Simulation summary

We ran r²SCAN+rVV10 on the etch step Cl2(g) → Cl (held as an anion, near the surface but with no covalent bond to it) + Cl (on the site's own Si and its neighbour Si), with the surface's Si-Si (the named bond) parted (the first reaction of Cl2 near the Si-Si dimer bond of (*Ge)2(*SiCl)SiCl; Ge in place of two of the site's Si neighbours) on Cl-terminated Si(100)-(2×1), one Cl per dimer atom (1.18 nm² slab cell) and found that its Cl–Cl distance at the saddle point, bond broken by the reaction is 2.11 Å and its minimum possible magnitude of the TS imaginary frequency is 85 cm⁻¹.